{"formula": "Mg5VO6", "sg": "C2/m", "case": "(010) surface, 13.4 Å film", "xc": "r²SCAN", "remark": "doubtful: the run may have ended in a false, metastable or unconverged electronic or spin state", "magnetic moment [Bohr magnetons per atom]": 0.2}
{"formula": "anti-ReO3 cuprous nitride", "case": "Mo_Cu defect, 1 of 24 replaced", "xc": "SOGGA", "remark": "doubtful: the moment doesn't fit the electron count, so bands are partly filled on this k-mesh", "total spin moment per cell [μ_B]": 1.432, "largest single-site spin moment (m_max) [μ_B]": 0.905}
{"formula": "VCo7", "sg": "No. 187", "xc": "PBEsol+DMFT", "highest long-lived on-site d-electron moment in the paramagnetic (PM) phase [μ_B]": 0.629, "max. instantaneous d moment [μ_B]": 1.885}
{"formula": "YPd9In2", "sg": "No. 123", "case": "Pd_In^0 defect, vs. pure elements, 24 atoms/cell", "xc": "GGA-PBEsol", "ΔEf [eV]": 2.0}
{"formula": "In2GaP2As", "sg": "No. 119", "case": "Si_Ga defect, 1 of 5 replaced", "xc": "HSE", "substitution energy [eV]": 1.7}
{"formula": "TiVCl6", "sg": "C2/m", "case": "Mn substituting for V, 1 in 4", "xc": "r²SCAN+rVV10", "a-axis length [Å]": 6.126, "unit-cell edge length b [Å]": 10.60, "cell length c [Å]": 5.930, "mean distance between the dopant and its 6 nearest neighbours [Å]": 2.501, "change in average atomic volume [%]": 1.010}
{"formula": "MgZn3Cd6S2Te8", "sg": "No. 1", "xc": "r²SCAN", "formation energy from the elements [eV per atom]": -0.7}
{"formula": "trithorium tetranitride (Th3N4)", "sg": "No. 166", "case": "Va_Th^0 defect (6-fold site), periodic cell with 28 atoms", "xc": "r²SCAN", "average outward movement of the atoms coordinating the defect site [Å]": 0.402, "largest displacement magnitude among host-lattice atoms [Å]": 0.403}
{"formula": "Mn3Ga2Al2", "case": "(100) slab, roughly 8 angstroms thick, using the ordered phase's crystallographic axes, outermost aluminum atoms replaced by thallium", "xc": "vdW-DF-cx", "magnetic moment [Bohr magnetons per atom]": 1.2}
{"formula": "Cu2CdGeS2Te2", "sg": "No. 5", "case": "Cl_Te defect, 1 of 8 replaced", "xc": "vdW-DF3-opt2", "calculated E_LUMO − E_HOMO [eV]": 0.000}
{"formula": "Ba2Mg4Sn3Sb", "sg": "No. 115", "case": "Sb_Mg^0 defect (site 1 of 3), periodic cell with 40 atoms", "xc": "r²SCAN", "average outward movement of the atoms coordinating the defect site [Å]": 0.099, "largest displacement magnitude among host-lattice atoms [Å]": 0.117}
{"formula": "Ba3SrNb2O9", "sg": "No. 164", "case": "As_O defect (6-fold site), 1 of 18 replaced", "xc": "mBEEF", "remark": "doubtful", "total spin moment per cell [μ_B]": 0.376, "largest single-site spin moment (m_max) [μ_B]": 0.134}
{"formula": "Cs3KAg2Sb2", "sg": "Pm", "case": "Hg substituting for Ag, 1 in 8", "xc": "DD-PBE0", "largest single-site spin moment (m_max) [μ_B]": 0.093}
{"formula": "Zn2SnSiN4", "sg": "No. 31", "case": "Ga_Si defect, 1 of 4 replaced", "xc": "r²SCAN+rVV10", "substitution energy [eV]": 3.7}
{"formula": "Ge2Si10H3", "case": "sheet", "xc": "sX-LDA", "conduction band minimum below the vacuum level [eV]": 3.9}
{"formula": "SrGaN(100) slab", "sg": "No. 129", "case": "thickness t = 13.2 Å", "xc": "GGA-PBEsol", "surface energy per unit area [J m-2]": 1.0}